Calculated properties

Calculations on the reaction Si-Si + HCl → Si-Cl + H-Si of one molecule with one Si-Si bond in silicon-rich amorphous SiN:H network in which H makes up 13% of the atoms (Si<sub>52</sub>N<sub>56</sub>H<sub>16</sub> cell) (at one 2.43 Å bond picked for a low transition state, with the attacked Si bonded to 3 N and 1 Si, and the leaving Si to 1 H, 2 N and 1 Si at angles of 106°, 110° and 117° to the bond, in the product) with r2SCAN+rVV10 (remark: the glass is a bond-switching model; other bonds change too; the attacked bond doesn't fully break) yield a distance from the attacked Si to the leaving Si of 2.88 Å, a distance from the attacked Si to the molecule's Cl of 2.19 Å, a distance from the molecule's Cl to the transferred H of 2.46 Å and a distance from the leaving Si to the transferred H of 1.50 Å.